Computed values

| Compound | Case | Theory | Remark | Harmonic vibrational frequency [cm-1] |
|---|---|---|---|---|
| α-cristobalite SiO2(101) surface with 4.9 single silanol groups per nm² | loss peak (mostly the O-H stretch of OH bonded to Si) in the infrared difference spectrum (after less before, reacting groups only, field normal to the surface, 20 cm-1 line width) of the step O-SiMe3* + [AlMe2(OiPr)]2 → O-Al2Me3(OiPr)2* + SiMe4 (earlier: SiMe3(NMe2) binds at O-H and loses NMe2 as HNMe2), computational cell 1.6 nm² in area | r2SCAN+rVV10 | such values missed their lab check in r2SCAN+rVV10; the product may have lower forms | 3782 |